DFT results

Be-doped rock-salt SrO (4 Be replacing Sr in 16 formula units), quasi-random site occupation (one cell), zero-stress geometry
functional: HSE06 on r2SCAN+rVV10 geometries
remark: not checked against measurements
energy with respect to 0.75 rock-salt SrO + 0.25 wurtzite BeO: 249.2 meV per formula unit